According to HSE06 hybrid DFT, Gd at the Be position in wurtzite BeO in P63mc (remark: the carriers may be the host's own; this method missed its lab check on levels) has an emission width at 300 K (hole capture at charge 0) of 0.80 eV.
At the HSE06 hybrid DFT level, vanadium (V, which isn't a vacancy) on As's site in As2Se3 in C2/m (on the 4i site with 6 Se neighbours at a mean 2.68 Å) (remark: this method missed its lab check on levels) shows an emission width at 300 K (hole capture at charge -1) of 0.26 eV.
At the HSE06 hybrid DFT level, Na at the Al position in Al7BN8 in Cm (ordered-alloy cell, site 4b, N coordination number 4, mean interatomic distance to these N atoms 1.90 Å) (remark: a lower state may be missing) shows an emission width at 300 K (electron capture at charge -1) of 0.63 eV.
At the HSE06 hybrid DFT level, Re at the Zr position in ZrHfO4 in P21 (chemically ordered alloy) shows an emission width at 300 K (hole capture at charge 0) of 0.74 eV.
At the DD-RSH-CAM level, W on Mg's site in Mg3CdTe4 in P-43m (an ordered alloy) shows an emission width at 300 K (hole capture at charge 0) of 0.31 eV.
At the HSE06 hybrid DFT level, Hf at the Mg position in ZnMgSe2 in P-4m2 (chemically ordered alloy) shows an emission width at 300 K (hole capture at charge +1) of 0.33 eV.
At the DD-RSH-CAM level, Cr on Zn's site in zinc-blende ZnS in F-43m (remark: this method missed its lab check on levels) shows an emission width at 300 K (electron capture at charge +1) of 0.42 eV.
According to DD-RSH-CAM, C on Al's site in InAl3P4 in P-43m (an ordered alloy) (remark: this method missed its lab check on levels) has an emission width at 300 K (hole capture at charge 0) of 0.53 eV.
At the DD-RSH-CAM level, Cd on Al's site in ScAl7N8 in Cm (an ordered alloy, on the 2a site with 4 N neighbours at a mean 1.91 Å) (remark: this method missed its lab check on levels) shows an emission width at 300 K (electron capture at charge 0) of 0.52 eV.
According to HSE06 hybrid DFT, Ba on Ge's site in rutile GeO2 in P42/mnm has an emission width at 300 K (hole capture at charge -2) of 0.60 eV.
At the DD-RSH-CAM level, Zn at an interstitial site in cubic CdTe (remark: a lower state may be missing; a charge may not be stable; this method missed its lab check on levels) shows an emission width at 300 K (hole capture at charge +1) of 0.30 eV.
At the HSE06 hybrid DFT level, Fe at an interstitial site in Zn4SeS3 in P-43m (chemically ordered alloy) (remark: a lower state may be missing; this method missed its lab check on levels) shows an emission width at 300 K (electron capture at charge +2) of 0.34 eV.
According to DD-RSH-CAM, Rh at the Y position in Al5Y3O12 garnet has an emission width at 300 K (electron capture at charge 0) of 0.83 eV.
According to HSE06 hybrid DFT, Rh at the Zr position in zircon (ZrSiO4) has an emission width at 300 K (electron capture at charge 0) of 0.70 eV.
According to HSE06 hybrid DFT, Ta on Ge's site in Ge4SeS3 in P-1 (an ordered alloy, on the 2i site with 3 S neighbours at a mean 2.44 Å) has an emission width at 300 K (electron capture at charge +1) of 0.26 eV.
At the HSE06 hybrid DFT level, K at an interstitial site in cubic CeO2 (remark: a lower state may be missing; this method missed its lab check on levels) shows an emission width at 300 K (hole capture at charge 0) of 0.58 eV.
At the DD-RSH-CAM level, Pt on Ga's site in luzonite Ga3AlAs4 in P-43m (an ordered alloy) shows an emission width at 300 K (electron capture at charge 0) of 0.24 eV.
At the HSE06 hybrid DFT level, Pd at the Ba position in tetragonal perovskite TiBaO3 (remark: the perfect host is probably unstable at 0 K) shows an emission width at 300 K (electron capture at charge +1) of 0.68 eV.
At the HSE06 hybrid DFT level, interstitial Co in CaF2 in Fm-3m (remark: a lower state may be missing; this method missed its lab check on levels) shows an emission width at 300 K (hole capture at charge +1) of 0.82 eV.
According to DD-RSH-CAM, Pd at an interstitial site in alpha-TeO2 (remark: a lower state may be missing; this method missed its lab check on levels) has an emission width at 300 K (hole capture at charge 0) of 0.72 eV.
According to HSE06 hybrid DFT, Mo at the Ga position in AlGa7As8 in F-43m (atomically ordered alloy, substitution at the 4a Wyckoff site, 4 neighbouring As atoms, average site–As distance 2.46 Å) has an emission width at 300 K (hole capture at charge 0) of 0.23 eV.
According to HSE06 hybrid DFT, Ag at the Al position in AlInP2 in P-4m2 has an emission width at 300 K (electron capture at charge -1) of 0.21 eV.
According to DD-RSH-CAM, Pb on Ga's site in zinc-blende GaP in F-43m (remark: a charge may not be stable; this method missed its lab check on levels) has an emission width at 300 K (hole capture at charge 0) of 0.28 eV.
According to DD-RSH-CAM, Fe at an interstitial site in orthorhombic Ta3N5 (remark: a lower state may be missing; this method missed its lab check on levels) has an emission width at 300 K (electron capture at charge +3) of 0.47 eV.